First-principles data

1. NaAgPbBr4 (Imma): r2SCAN+rVV10 Na RMS displacement per axis at 298 K 0.212 angstrom, Ag RMS displacement per axis at 298 K 0.232 angstrom, Pb RMS displacement per axis at 298 K 0.202 angstrom, Br RMS displacement per axis at 298 K 0.201 angstrom
2. NiB4O7 (#63): r2SCAN+U Ni RMS displacement per axis at 298 K 0.059 angstrom, B RMS displacement per axis at 298 K 0.056 angstrom, O RMS displacement per axis at 298 K 0.058 angstrom